crystal	symmetry	case	method	remark	result	measured
tetragonal La4AgAl (110) surface	P4/mmm, #123	d_slab = 10.9 Å	vdW-DF-cx	-	WF 2.54 eV	-
monoclinic MgCd2Se3	C2, #5	-	MACE-MPA-0 (machine-learned potential)	-	volume 25.7 Å³ per atom	-
A15 Ta3Au	Pm-3n	Y substituting for Ta, 1 in 24	PBEsol	-	substitution energy E_sub 0.45 eV	-
trigonal Ga4Al2N5As	P3m1, #156	C incorporated on the N sublattice (C_N) (site 5 of 5), 1 in every 15 substituted	LDA	-	density of states within about 0.4 eV of the Fermi energy 0.050 states/eV per atom	-
tetragonal TiVC	I4_1md, #109	-	PBEsol	-	density of states within about 0.4 eV of the Fermi energy 0.725 states/eV per atom	-
Ti	P6/mmm	Co substituting for Ti (11-fold site), 1 in 36	PBEsol	-	substitution energy E_sub -0.05 eV	-
monoclinic CaMoO4	C2/m, #12	Bi incorporated on the Ca sublattice (Bi_Ca) (site 1 of 2), 1 in every 4 substituted	r²SCAN	-	net magnetic moment of the simulation cell (spin only) 1 μB; largest atomic spin magnetic moment 0.396 μB	-
tetragonal AgCl (100) surface	P4_2/mnm, #136	d_slab = 3.5 Å	HSE06	-	ionization energy 6.30 eV	AgCl (Fm-3m): ionisation energy 6 eV (photoemission threshold)
monoclinic K2RuBr6 (001) surface	C2/m, #12	d_slab = 11.8 Å	vdW-DF	doubtful: it includes the strain energy of another functional's geometry	γ_surf 0.18 J/m^2	-
chalcopyrite CuAlS2	I-42d, #122	Au incorporated on the Al sublattice (Au_Al), 1 in every 8 substituted	PBEsol	doubtful: the moment doesn't fit the electron count, so bands are partly filled on this k-mesh	net magnetic moment of the simulation cell (spin only) 0.554 μB; largest atomic spin magnetic moment 0.048 μB	-
tetragonal Zr2Co	I4/mcm, #140	Ti incorporated on the Zr sublattice (Ti_Zr), 1 in every 16 substituted	HSE06	-	substitution energy E_sub 0.16 eV	-
hexagonal Pt16ZrSn15	P-6m2, #187	-	r²SCAN	-	density of states within about 0.4 eV of the Fermi energy 0.343 states/eV per atom	-
trigonal Ir2RhGa6	P-3m1, #164	neutral Ga-on-Rh antisite defect (Ga_Rh), supercell of 36 atoms	HSE06	-	density of states within about 0.4 eV of the Fermi energy 0.356 states/eV per atom	-
Ta3B2	P4/mbm	-	r²SCAN+rVV10	-	density of states within about 0.4 eV of the Fermi energy 0.265 states/eV per atom	-
rhombohedral CdZn3S2Se2	R3m, #160	-	HSE06	-	calculated largest Eg near the Fermi energy 2.367 eV; calculated HOMO-LUMO gap 2.367 eV	-
rhombohedral CoPd5	R32, #155	Ir incorporated on the Co sublattice (Ir_Co), 1 in every 4 substituted	r²SCAN	-	density of states within about 0.4 eV of the Fermi energy 1.105 states/eV per atom; spin polarization around the Fermi energy -34.85 %; net magnetic moment of the simulation cell (spin only) 14.67 μB; largest atomic spin magnetic moment 2.359 μB	-